DFT results

Compound	System	Method	Remark	Fermi level, counted upwards from the conduction band minimum, at which the ion takes two electrons and parts into a neutral O vacancy and a distant ion (charge +1) [eV]
chlorine-on-oxygen substitutional defect in amorphous indium-gallium-zinc oxide (In:Ga:Zn molar ratio of 5:1:3)	per-site values, averaged	DD-PBE0	a learned potential made the glass; not checked against measurements; the sites that gave a value needn't be typical; some of the neutral vacancies are shallow in r2SCAN, and may ionise in a larger cell	0.26
fluorine-on-oxygen substitutional defect in amorphous indium-gallium-zinc oxide (In:Ga:Zn molar ratio of 10:1:1)	on a threefold-coordinated O site with Ga (1.86, 1.87 Å) and Zn (1.97 Å) neighbors in the pristine host	r²SCAN	a learned potential made the glass; not checked against measurements; one site in one model; includes a lasting rearrangement of the glass	1.32
F on O's site in amorphous In-Ga oxide (In:Ga = 1:5)	at an O site originally bonded to Ga at 1.83 Å, Ga at 1.95 Å, Ga at 1.95 Å	HSE06	a learned potential made the glass; not checked against measurements; one site in one model	0.78
fluorine-on-oxygen substitutional defect in amorphous indium-gallium-zinc oxide (In:Ga:Zn molar ratio of 1:3:2)	in place of an O atom that had three Ga nearest neighbors at 1.85, 1.87 and 1.89 Å	HSE06	a learned potential made the glass; not checked against measurements; one site in one model	0.14
fluorine-on-oxygen substitutional defect in amorphous indium-gallium-zinc oxide (In:Ga:Zn molar ratio of 2:3:1)	3-site average, replaced O surrounded by 2 In and 2 Ga	HSE06	a learned potential made the glass; not checked against measurements; some of the neutral vacancies are shallow in r2SCAN, and may ionise in a larger cell	0.62
fluorine-on-oxygen substitutional defect in amorphous indium-gallium-zinc oxide (In:Ga:Zn molar ratio of 5:1:6)	on a threefold-coordinated O site with Zn (1.90, 1.93 Å) and In (2.09 Å) neighbors in the pristine host	HISS	a learned potential made the glass; not checked against measurements; one site in one model; includes a lasting rearrangement of the glass	0.50
F on O's site in amorphous In-Ga-Zn oxide (In:Ga:Zn = 1:4:1)	at an O site originally bonded to Ga at 1.87 Å, Ga at 2.10 Å, In at 2.18 Å	HISS	a learned potential made the glass; not checked against measurements; one site in one model	0.74
fluorine-on-oxygen substitutional defect in amorphous indium-gallium-zinc oxide (In:Ga:Zn molar ratio of 3:2:1)	at an O site with original Ga–O bonds of 1.85 and 1.97 Å and In–O bonds of 2.25 and 2.63 Å	HISS	a learned potential made the glass; not checked against measurements; one site in one model	0.29
fluorine substituting for oxygen in amorphous indium gallium oxide with In:Ga = 1:1	on a threefold-coordinated O site with Ga (1.88, 1.93 Å) and In (2.17 Å) neighbors in the pristine host	HISS	a learned potential made the glass; not checked against measurements; one site in one model; includes a lasting rearrangement of the glass	0.58
chlorine substituting for oxygen in amorphous indium gallium oxide with In:Ga = 1:2	in place of an O atom that had three Ga nearest neighbors at 1.86, 1.87 and 2.06 Å	HSE06 (relaxed in HSE06)	a learned potential made the glass; not checked against measurements; one site in one model; includes a lasting rearrangement of the glass	0.81
chlorine substituting for oxygen in amorphous indium zinc oxide with In:Zn = 1:1	original O-site coordination: 1 Zn + 3 In at 1.93, 2.11, 2.13 and 2.62 Å, respectively	DD-PBE0	a learned potential made the glass; not checked against measurements; one site in one model; includes a lasting rearrangement of the glass	0.67
O-site F dopant in low-density a-InGaZnO4 (4.75 g/cc)	fourfold oxygen site, bonds of 1.84 and 2.02 Å to Ga, 2.25 Å to In and 2.35 Å to Zn before defect formation	r²SCAN	a learned potential made the glass; not checked against measurements; one site in one model	0.65
fluorine substituting for oxygen in amorphous gallium zinc oxide with Ga:Zn = 1:1	on a threefold-coordinated O site with Ga (1.84, 1.86 Å) and Zn (1.94 Å) neighbors in the pristine host	HSE06 (relaxed in HSE06)	a learned potential made the glass; not checked against measurements; one site in one model	0.07
F on O's site in amorphous In-Zn oxide (In:Zn = 2:1)	at an O site originally bonded to In at 2.11 Å, In at 2.14 Å, In at 2.16 Å, Zn at 2.39 Å	DD-PBE0	a learned potential made the glass; not checked against measurements; one site in one model	1.09
fluorine-on-oxygen substitutional defect in amorphous indium-gallium-zinc oxide (In:Ga:Zn molar ratio of 2:1:1)	threefold O site in the pristine host, with Ga at 1.84 Å, Zn at 1.86 Å and In at 2.14 Å	r²SCAN	a learned potential made the glass; not checked against measurements; one site in one model; includes a lasting rearrangement of the glass	0.93
fluorine-on-oxygen substitutional defect in amorphous indium-gallium-zinc oxide (In:Ga:Zn molar ratio of 1:3:6)	first shell of the O site before the defect is introduced: Ga at 1.79 Å, Zn at 1.90 and 2.00 Å	DD-PBE0	a learned potential made the glass; not checked against measurements; one site in one model; may include the glass's own relaxation; a lower form of another sort isn't counted	-0.33
chlorine substituting for oxygen in amorphous indium gallium oxide with In:Ga = 3:1	in place of an O atom that had three In nearest neighbors at 2.06, 2.07 and 2.10 Å	HISS	a learned potential made the glass; not checked against measurements; one site in one model	0.93